{"compound": "zinc-blende ZnSe", "space_group": "F-43m", "system": "interstitial H, net spin 1 μB at charge 0 and 0 μB at charge -1", "method": "DFT-HSE06", "remark": "one charge is never the lowest (negative U); such energies were too low in their lab check", "vertical optical emission energy, conduction band to defect, charge 0 before capture [eV]": 0.23, "E_opt (vertical), electron photoionization to the conduction band from charge -1 [eV]": 2.05, "E_em for hole capture at q = -1 (vertical, if radiative) [eV]": 0.37, "E_opt (vertical), hole photoionization to the valence band from charge 0 [eV]": 2.19}
{"compound": "bare Ir(111)", "system": "band of the rock of CH2 bonded to C and Ir (mixed with the rock of CH3 bonded to C; 2 modes per cell) at the reacting site after the step ZnEt* → Zn* + Et* (earlier: ZnEt2 dissociates at its bond to Et), 1.0 nm² cell", "method": "rev-vdW-DF2", "remark": "not checked against measurements; the product may have lower forms", "IR band intensity per simulation cell (electric field along the surface normal) [km/mol]": 0.0}
{"compound": "(101) surface of α-cristobalite SiO2 with a single-silanol density of 4.9 nm⁻²", "system": "V atom (in Cl3HOV; bonded to O and 3 Cl, and to O of the surface) of the adsorbed product of the step O-H* + VOCl3 → O-VCl3(OH)*, θ = 0.61 nm⁻²", "method": "r2SCAN ΔSCF on r2SCAN+rVV10 geometries", "remark": "its lab check passed, but had no case like this; its calibration, in a metal, may not carry over; the product may have lower forms; less sure, as electrons probably drifted into a level that the hole pulls down; less sure for a transition metal in a compound", "V 2p3/2 BE (vs. E_vac of the adsorbate-free surface, one-point calibration to experiment) [eV]": 523.92}
{"compound": "amorphous In-Zn-O with In:Zn = 1:3", "system": "Zn atom (neighbours O at 1.84, 1.84 and 1.89 Å; nearest metal Zn at 2.90 Å; 2.14 Å from the defect) at an O vacancy (charge +2; the missing O was bonded to 2 In and 2 Zn; nearest metals Zn at 2.1 Å, Zn at 2.5 Å, In at 2.5 Å, Zn at 2.9 Å and In at 2.9 Å)", "method": "HSE06 on r2SCAN geometries", "remark": "such values missed their lab check; a learned potential made the glass; includes a lasting rearrangement of the glass", "C_Q (e²qQ/h) of ⁶⁷Zn [MHz]": 62.2, "η (EFG)": 0.18}
{"compound": "Mo", "space_group": "Im-3m, No. 229", "system": "ordered alloy with Ni substituting for 1 of 16 Mo atoms, neutral Mo15Ni supercell, space group Pm-3m, uniaxial tension along [100], transverse stresses relaxed", "method": "DFT-r2SCAN", "elastic strain energy per atom under a tensile strain of 12.5% [meV atom⁻¹]": 187.4, "elastic strain energy per atom under a tensile strain of 13.8% [meV atom⁻¹]": 215.3, "elastic strain energy per atom under a tensile strain of 15% [meV atom⁻¹]": 241.7}
{"compound": "TiB2", "space_group": "P6/mmm", "system": "Ir migration by the vacancy mechanism, on Ti's site, paired with a vacancy of Ti", "method": "RPBE on r2SCAN geometries", "remark": "not checked against measurements; activation energies built on it missed their lab check", "migration barrier within the (001) plane [eV]": 5.33, "E_m (3D), upper bound [eV]": 8.56, "highest saddle-point energy for solute jumps, relative to the most stable solute–vacancy pair [eV]": 4.08}
{"compound": "diffusion of the pair of substitutional Cl and a vacancy on Ti sites along the (011) twin boundary in C54 TiSi2", "system": "in the a<b<c setting", "method": "DFT-PBEsol", "remark": "not checked against measurements; the defect's lowest form includes an antisite, and might come apart", "segregation energy relative to the same defect in bulk TiSi2 (negative = favourable) [eV]": -0.76}
{"compound": "amorphous In-Ga-O with In:Ga = 1:5", "system": "Ga atom (bonded to 4 O at 1.86 to 1.90 Å), quenched, defect-free, sample ID 7", "method": "HSE06 on r2SCAN geometries", "remark": "such values missed their lab check; a learned potential made the glass", "NQCC C_Q for Ga-71 [MHz]": 18.7}
{"compound": "Ge(110), with one H on each top Ge atom", "system": "etch step (*Ge)(*GeH)2Ge(CH3) + HCl(g) → (*Ge)(*GeH)GeCl(CH3) + *GeH2 (HCl breaking the Ge-Ge chain bond), 1.36 nm² cell", "method": "r2SCAN+rVV10", "remark": "not checked against measurements", "ΔE_ads prior to reaction (< 0 when bound) [eV]": -0.16, "ΔE (separated reactants → product) [eV]": 1.29, "reaction energy ΔE at the best site identified (product minus isolated reactants) [eV]": 0.95}
{"compound": "water-induced Sn–O bond scission in aqueous Sn(OH)-OSnOH (a molecular model of SnO)", "system": "hydrolytic cleavage in neat water with 3 additional explicit waters", "method": "PBE0-D3(BJ)/SMD//B3LYP-D4", "remark": "this method missed its lab check; rough, as its top isn't a saddle; the metal has fewer neighbors than in many solids, so may react far more easily than its film; the metal may hold too few waters; ωB97M-V's barriers on metals are below measured ones; forms with a further bridge, which can be much lower, were left out", "Δ‡G at 25 °C (greatest increase from the reactants or any preceding local minimum) [kJ/mol]": 24.0, "log10 k (Eyring, per bond, k in s⁻¹, 25 °C, pure water)": 8.6}
{"compound": "tungstenite (WS2)", "space_group": "P6_3/mmc, No. 194", "system": "nearest-neighbor C_S–C_S pair, 2H polytype, at the measured lattice, charge 0, D3h symmetry, local vibrational mode: the highest of 5, shared by the defect's C and C, 2-fold degenerate", "method": "DFT-r2SCAN", "fraction of the mode's kinetic energy on the other of the two defect C atoms": 0.48, "KE(C)/KE(mode) for one of the defect's two C atoms": 0.47}
{"compound": "entrance-channel complex of the gas-phase Ta(CH3)3Cl2 + PH3 → Ta(CH3)2(PH2)Cl2 + CH4 protolysis", "system": "singlet state", "method": "PW6B95-D3(BJ)//ωB97X-D3(BJ)", "remark": "not checked against measurements", "H − H(separated reactants) at 298 K [kJ/mol]": -5.1}
{"compound": "TS of the protolysis WF6(g) + HBr(g) → WBrF5(g) + HF(g)", "system": "singlet pathway", "method": "ωB97X-D3(BJ)", "breaking W–F bond length [angstrom]": 2.05, "Mayer bond order (MBO) of the W–F bond being broken": 0.62, "breaking H–Br bond length [angstrom]": 1.58, "Mayer bond order (MBO) of the H–Br bond being broken": 0.64, "r_W–Br (forming bond) [angstrom]": 2.81, "W–Br Mayer bond order (forming bond)": 0.54}
{"compound": "ScI3(ad) → ScI2(ad) + I(ad) on Al/Sc-terminated Al3Sc(111) precovered with CH3 at 8.6 × 10¹⁴ cm⁻²", "system": "surface cell area 1.16 nm²", "method": "RPBE//rev-vdW-DF2", "activation energy (E_a) relative to the adsorbed reactant state [eV]": 2.25, "E_a,app (from the gas-phase reactant) [eV]": 1.77}
{"compound": "hydroxylated α-Al2O3(0001), with 15.3 bridging OH per nm²", "system": "O atom (in a molecule with no bond to the surface; bonded to C; accepting 2 H bonds from O) of intact adsorbed benzaldehyde, coverage 0.73 per nm²", "method": "HSE06 ΔSCF on r2SCAN+rVV10 geometries", "remark": "not checked against measurements; less sure, as electrons probably drifted into a level that the hole pulls down", "core-level O 1s binding-energy shift (relative to O bonded to C in gaseous benzaldehyde) [eV]": -1.01}
{"compound": "amorphous oxide with a metal composition of In:Ga:Zn = 5:1:3", "system": "In atom (bonded to 5 O at 2.03 to 2.24 Å), quenched, defect-free, sample ID 6", "method": "DFT-r2SCAN", "remark": "such values missed their lab check, which had only other elements; a learned potential made the glass", "quadrupole coupling constant C_Q of ¹¹⁵In [MHz]": -320, "η (EFG)": 0.67}